First-principles data

Compound, Symmetry, System, Theory, Remark, Result
Cr1 Mn1 Pt6, P4/mmm, -, LDA, -, magnetization M 0.82 μB/atom
O1 Ti3 Zn2, P4132, "(001) face, film thickness 10.1 Å", HISS, -, "near-Fermi-level density of states (DOS, window half-width ≈ 0.2 eV) 0.393 states/eV per atom"
Co2 P2 Y1, P-3m1, "C-on-P substitution, substituted fraction x = 1/12", r²SCAN, -, substitution energy 2.54 eV
La1 O6 Os1 Rb2, Fm-3m, -, SCAN+rVV10, -, "near-Fermi-level density of states (DOS, window half-width ≈ 0.2 eV) 0.445 states/eV per atom"
LaPtPdGa2, P4/nmm, "(100) surface, 6.5 Å film", mBEEF, -, "near-Fermi-level density of states (DOS, window half-width ≈ 0.2 eV) 0.538 states/eV per atom"
SrZrSe3, Pnma, "(010) surface, 7.9 Å film", vdW-DF-cx, -, conduction band minimum below the vacuum level 3.84 eV
Al2 As4 Sr3, C2/c, "Cd-on-Al substitution, substituted fraction x = 1/8", r²SCAN+rVV10, doubtful: it includes the strain energy of another functional's geometry, substitution energy 1.51 eV
Mg1 S1 Se3 Zn3, Cm, "(010) face, film thickness 10.0 Å", LDA, doubtful: it includes the strain energy of another functional's geometry, surface energy γ 0.57 J m⁻²
Hf3 O8 Sn1, P2, -, HSE, -, E_f -3.22 eV/atom
Pb1 Se2 Sn1, -, "neutral antisite Pb on the Sn sublattice in a sheet, 36-atom supercell, elemental reference states", vdW-DF3-opt2, doubtful: it includes the strain energy of another functional's geometry, formation energy E_f -0.02 eV
La3 S8 Y5, R-3m, "neutral H at an interstitial site, 32 atoms/cell", r²SCAN+rVV10, -, "near-Fermi-level density of states (DOS, window half-width ≈ 0.4 eV) 0.448 states/eV per atom"
Ru1 Sc1 Ta2, Immm, "(010) face, film thickness 6.7 Å", r²SCAN+SOC, -, "near-Fermi-level density of states (DOS, window half-width ≈ 0.2 eV) 1.001 states/eV per atom"
PtPd2Ni4, R3m, "(11-20) surface, 5.3 Å film", r²SCAN, -, "near-Fermi-level density of states (DOS, window half-width ≈ 0.2 eV) 0.652 states/eV per atom; electron spin polarization in an energy window around E_F -57.37 %; largest on-site spin moment 1.202 μB"
Mo1 Sn1 Ti1, I4/mmm, -, r²SCAN+D3(BJ), -, "near-Fermi-level density of states (DOS, window half-width ≈ 0.2 eV) 0.734 states/eV per atom"
TiTaNb3C4, Cm, -, PET-OMat-S (machine-learned potential), -, incompressibility 233 GPa
Si1 Ta1 Zr1, P4/nmm, "neutral Ta vacancy, 24 atoms/cell", HSE03+SOC, -, "near-Fermi-level density of states (DOS, window half-width ≈ 0.4 eV) 0.459 states/eV per atom"
Ba2 Cu1 O4 Zn1, P4/mmm, "Ga-on-Zn substitution, substituted fraction x = 1/4", GGA-PBEsol, -, substitution energy 0.37 eV
Cd4 Cu1 In2 Na1 S8, Amm2, -, GGA-PBEsol, -, m_e* 0.10 m0
Lu4Te3SO3, C2, -, r²SCAN, -, harmonic mean of the directional hole effective masses 0.088 m0
Au1 Bi6 Pd3 Sb2, R-3, -, SevenNet-0 (machine-learned potential), -, polycrystalline shear modulus in the Voigt-Reuss-Hill approximation 7.66 GPa; E_Hill 22.15 GPa; C11 78.00 GPa; C12 65.70 GPa; C13 60.38 GPa; C33 86.24 GPa
Al12 Nb3 Ti1, Im-3m, -, vdW-DF, doubtful: it includes the strain energy of another functional's geometry, E_f -0.26 eV/atom
B1 Co6 Sn2, Fm-3m, -, GGA-PBEsol, -, magnetization M 0.07 μB/atom
N4 Nb1 Ta2 Zr1, P-6m2, "(11-20) face, film thickness 7.5 Å", HISS, -, "near-Fermi-level density of states (DOS, window half-width ≈ 0.2 eV) 0.391 states/eV per atom"
Cu2 Hg1 Se2 Sn1 Te2, C2, "In-on-Sn substitution, doped with 16.7% indium", r²SCAN, -, a 13.36 angstrom; lattice constant b 6.044 angstrom; lattice constant c 6.048 angstrom; ⟨d⟩ from the doped site to its 4 NNs 2.707 angstrom; relative change in volume per atom -0.153 %
hexagonal LiO, P63/mmc, "Ta substituting for Li (site 2 of 2), 1 in 16", r²SCAN, -, largest on-site spin moment 0.002 μB
chalcopyrite CuGaSe2, I-42d, "Ti substituting for Cu, 1 in 8", GGA-PBEsol, "doubtful: the moment doesn't fit the electron count, so bands are partly filled on this k-mesh", total magnetic moment per cell 2.19 μB; largest on-site spin moment 1.287 μB
Ga6 Ru1 Sr2, P-3, "Zn-on-Ga substitution, substituted fraction x = 1/18", GGA-PBEsol, -, "near-Fermi-level density of states (DOS, window half-width ≈ 0.4 eV) 0.454 states/eV per atom"
Al5 Co2 Ni2 Ru1, P4mm, "(110) face, film thickness 8.2 Å", GGA-PBEsol, -, "near-Fermi-level density of states (DOS, window half-width ≈ 0.2 eV) 0.519 states/eV per atom; largest on-site spin moment 0.272 μB"
Br2 Li1 Rb1, P4/nmm, -, GGA-PBEsol, -, lowest ω_opt(Γ) (< 0 if imaginary) 29.16 cm-1
Bi2 S1 Y3, P-3m1, -, HSE, doubtful: it includes the strain energy of another functional's geometry, E_f -1.43 eV/atom
Pb2HgO2Cl2, C2/m, "(010) surface, 5.8 Å film", r²SCAN, -, ionization potential 6.02 eV
Fe5 Hf6 Rh1, C2/m, "Co-on-Fe substitution (site 2 of 3), substituted fraction x = 1/10", GGA-PBEsol, -, "near-Fermi-level density of states (DOS, window half-width ≈ 0.4 eV) 0.649 states/eV per atom; electron spin polarization in an energy window around E_F 24.95 %; total magnetic moment per cell 2.983 μB; largest on-site spin moment 0.916 μB"